Computed values

With r2SCAN meta-GGA, we obtain for ordered PtS1.75Te0.25 (R3m) a Hill shear modulus of 28.72 GPa, a Hill Young's modulus E_H of 73.88 GPa, a single-crystal elastic constant C11 of 96.82 GPa, a single-crystal elastic constant C12 of 36.74 GPa and a single-crystal elastic constant C13 of 35.33 GPa.
With SevenNet-0 (machine-learned potential), we obtain for Hf2CSe MAX phase a Hill shear modulus of 73.81 GPa, a Hill Young's modulus E_H of 190.1 GPa, a single-crystal elastic constant C11 of 240.6 GPa, a single-crystal elastic constant C12 of 85.73 GPa, a single-crystal elastic constant C13 of 102.3 GPa and a single-crystal elastic constant C33 of 286.7 GPa.
Calculations on ScInAl2N4 (P-4m2) with PET-MAD-S 1.6 (machine-learned potential) yield a Hill shear modulus of 80.14 GPa, a Hill Young's modulus E_H of 208.0 GPa, a single-crystal elastic constant C11 of 314.2 GPa, a single-crystal elastic constant C12 of 56.69 GPa, a single-crystal elastic constant C13 of 139.1 GPa and a single-crystal elastic constant C33 of 242.1 GPa.
Calculations on LiBaAs (P4/nmm) with DFT (PBEsol) yield a Hill shear modulus of 22.71 GPa, a Hill Young's modulus E_H of 56.50 GPa, a single-crystal elastic constant C11 of 73.30 GPa, a single-crystal elastic constant C12 of 15.27 GPa, a single-crystal elastic constant C13 of 24.79 GPa and a single-crystal elastic constant C33 of 55.32 GPa.
Calculations on HfTi2Cu2NiAl3 (Amm2) with MACE-MPA-0 (machine-learned potential) yield a Hill shear modulus of 57.09 GPa, a Hill Young's modulus E_H of 149.0 GPa, a Poisson's ratio from the Hill-averaged bulk and shear moduli of 0.305, a longitudinal acoustic velocity (polycrystalline average) of 5.556 km s⁻¹, an isotropic aggregate V_S of 2.943 km s⁻¹ and a Θ_D (elastic) of 395.9 K.
With PET-OMAD-S+D3(BJ) (machine-learned potential), we obtain for ordered Mg0.2Cd0.8S (I-4) a Hill shear modulus of 15.57 GPa, a Hill Young's modulus E_H of 43.18 GPa, a single-crystal elastic constant C11 of 80.29 GPa, a single-crystal elastic constant C12 of 52.84 GPa, a single-crystal elastic constant C13 of 58.17 GPa and a single-crystal elastic constant C33 of 74.56 GPa.
With DFT (PBEsol), we obtain for Cs3LiMoWO8 (P3m1) a Hill shear modulus of 7.52 GPa, a Hill Young's modulus E_H of 20.08 GPa, a single-crystal elastic constant C11 of 44.85 GPa, a single-crystal elastic constant C12 of 21.03 GPa and a single-crystal elastic constant C13 of 5.65 GPa.
With MACE-MPA-0 (machine-learned potential), we obtain for LiCa2AsO (P4/mmm) a Hill shear modulus of 44.58 GPa, a Hill Young's modulus E_H of 107.5 GPa, a single-crystal elastic constant C11 of 117.0 GPa, a single-crystal elastic constant C12 of 35.28 GPa, a single-crystal elastic constant C13 of 32.95 GPa and a single-crystal elastic constant C33 of 112.4 GPa.
With SevenNet-0 (machine-learned potential), we obtain for PdZn5 (P-62m) (remark: doubtful: it relaxed to a cell whose proportions differ from the given one's by over 8%) a Hill shear modulus of 12.35 GPa, a Hill Young's modulus E_H of 35.38 GPa, a single-crystal elastic constant C11 of 130.7 GPa, a single-crystal elastic constant C12 of 97.45 GPa, a single-crystal elastic constant C13 of 79.01 GPa and a single-crystal elastic constant C33 of 78.93 GPa.
Calculations on BaAuCuGe2 (I-4m2) with PET-OMat-S (machine-learned potential) yield a Hill shear modulus of 16.00 GPa, a Hill Young's modulus E_H of 44.24 GPa, a single-crystal elastic constant C11 of 107.5 GPa, a single-crystal elastic constant C12 of 29.58 GPa, a single-crystal elastic constant C13 of 50.64 GPa and a single-crystal elastic constant C33 of 86.30 GPa.
With rVV10, we obtain for ordered Sb2Se0.5S0.5 (P-1) a Hill shear modulus of 9.70 GPa, a Hill Young's modulus E_H of 24.78 GPa and a Poisson's ratio from the Hill-averaged bulk and shear moduli of 0.278.
With GFN1-xTB (tight binding), we obtain for InGa4As5 (R3m) a Hill shear modulus of 26.11 GPa, a Hill Young's modulus E_H of 68.13 GPa, a single-crystal elastic constant C11 of 96.23 GPa, a single-crystal elastic constant C12 of 39.76 GPa, a single-crystal elastic constant C13 of 35.55 GPa and a single-crystal elastic constant C33 of 109.3 GPa.